Compound; Space group; Functional; Formation energy from the elements [eV per atom]; measured
UWB4; Cmmm; DFT (r2SCAN); -0.54; -
Sr2Cu3O4Br2; I4/mmm; r2SCAN+rVV10; -1.69; -
CoCs2Pd2Se4; Fmmm; r2SCAN+rVV10; -0.79; -
Ga3Ti; Pm-3m; DFT (r2SCAN); -0.33; -
F5FeNi; C2; r2SCAN+U; -2.44; -
CrGaLi2O4; P2/c; r2SCAN+U; -2.33; -
HfO3Zn; R3c; hybrid DFT (HSE06); -2.73; -
CuO; I4/mmm; hybrid DFT (HSE06); -0.63; CuO (tenorite, C2/c): formation enthalpy -37.6 kcal/mol, or -0.815 eV/atom (298 K)
Br2FN3Nb3; Pmmn; r2SCAN+rVV10; -1.44; -
Ac3Fe4LaO12; P42/nmc; r2SCAN+U; -2.85; -
PbFe2O4; R-3; r2SCAN+U; -1.49; -
Cr2F5KO; P4/mmm; r2SCAN+U; -2.85; -
MnO6Ti2Zn; R3; r2SCAN+U; -2.75; -
N2NaV; P4/nmm; DFT (r2SCAN); -0.92; -
GeO6PbTe; P312; r2SCANh; -1.43; -
K2NiO2; R-3m; DFT (r2SCAN); -1.28; -
I6TcV; Cc; r2SCAN+rVV10; -0.46; -
Cu2Ni3O5; C2/m; DFT (r2SCAN); -0.98; -
Li2GaAlS4; I-4; HSEsol; -1.29; -
Br3CsRh; Pm-3m; DFT (r2SCAN); -0.99; -
CuF6Fe; P-31c; r2SCAN+U; -2.15; -
AlCuTi6; P-6m2; DFT-PBE; -0.12; -
CaMnGe; Amm2; DFT (r2SCAN); -0.52; -
Cs4Cu2Fe4O9; P-1; r2SCAN+rVV10; -1.56; -